First-principles data

* Sc4Zr2Cu8Be12Zn3 (C2/m), (0 1 0) surface plane: r2SCAN surface energy σ 2.0 J/m^2
* Zr3Ti3W4Se17S3 (P3), (0001) surface plane: r²SCAN+rVV10 surface energy σ 0.1 J/m^2
* AgCu9Be5Si5Te20 (I-4), (1 0 1) surface plane: r²SCAN+rVV10 (remark: may be polar) surface energy σ 0.6 J/m^2
* Ta3O6N (Cc), (0 1 0) surface plane: r²SCAN+rVV10 surface energy σ 1.3 J/m^2
* ScTi2Ir3 (C2/m), (3 1 0) surface plane: PBEsol surface energy σ 1.8 J/m^2
* SrAl2C2 (P63/mmc), (0001) surface plane: r2SCAN surface energy σ 1.3 J/m^2
* MnCu3P2 (R-3m), (11-20) surface plane: r2SCAN (remark: perhaps lowered by a distortion) surface energy σ 0.7 J/m^2
* GdSb8(BF3)2(BF4)5F38 (Cm), (20-1) surface: r²SCAN+rVV10 (remark: perhaps lowered by a distortion) surface energy σ 0.2 J/m^2
* B7C4N7 (Cc), (0 1 0) surface plane: r2SCAN surface energy σ 3.8 J/m^2
* CsCuTeS3 (P213), (2 1 1) surface plane: r²SCAN+rVV10 (remark: may be polar) surface energy σ 0.3 J/m^2
* Ca3PtO6 (R-3), (10-11) surface: r2SCAN surface energy σ 1.1 J/m^2
* Tl2Ge2O7 (Fd-3m), (211) surface: r2SCAN surface energy σ 1.1 J/m^2
* Ba16PbPt7O24 (Amm2), (0 1 1) surface plane: r2SCAN (remark: may be polar) surface energy σ 0.7 J/m^2
* Mg4InGa7Te16 (P1), (1 0 0) surface plane: r2SCAN (remark: may be polar) surface energy σ 0.4 J/m^2
* LiSrLa3ZnSb2O12 (Pc), (0 1 0) surface plane: r2SCAN surface energy σ 1.2 J/m^2
* SrZrN2 (P63/mmc), (20-21) surface plane: r2SCAN (remark: may be polar) surface energy σ 1.3 J/m^2
* ThGeSe3 (P21/m), (0 0 1) surface plane: r²SCAN+D4 surface energy σ 0.2 J/m^2
* CoFeN2 (P-4m2), (1 0 1) surface plane: r2SCAN surface energy σ 1.3 J/m^2
* BaPdZn (P4/nmm), (001) surface: PBEsol surface energy σ 0.2 J/m^2
* MnTiN2 (Pna21), (0 1 0) surface plane: r2SCAN surface energy σ 1.8 J/m^2
* Y8AgIn7O24 (P-1), (0 1 1) surface plane: r2SCAN surface energy σ 1.2 J/m^2
* Ca10V6O25 (P-6), (10-10) surface plane: r²SCAN+U surface energy σ 0.7 J/m^2
* Pd7PtIn2Al2 (Pm), (0 1 3) surface plane: r²SCAN+rVV10 surface energy σ 1.7 J/m^2
* La4NiBi2 (I-42d), (1 0 3) surface plane, spin-paired calculation: PBEsol surface energy σ 0.8 J/m^2
* SrZrO3 (Pnma), (1 1 2) surface plane: r2SCAN surface energy σ 1.3 J/m^2
* AgAuSe (C2/m), (1 0 -1) surface plane: r2SCAN surface energy σ 0.4 J/m^2
* Li2BaSrSb2 (P-3m1), (01-12) surface plane: r2SCAN surface energy σ 0.6 J/m^2
* PbPtCl4 (Cmc21), (0 0 1) surface plane: r2SCAN (remark: may be polar) surface energy σ 0.1 J/m^2
* Ta2WN5 (C2/m), (101) surface: r2SCAN surface energy σ 1.2 J/m^2
* Y4Hf5N10 (C2/m), (5 1 0) surface plane: r2SCAN surface energy σ 1.2 J/m^2
* Y5Ge4Se14 (P1), (1-10) surface: r²SCAN+rVV10 surface energy σ 0.5 J/m^2
* Be2GeSiN4 (Pc), (100) surface: r2SCAN surface energy σ 2.3 J/m^2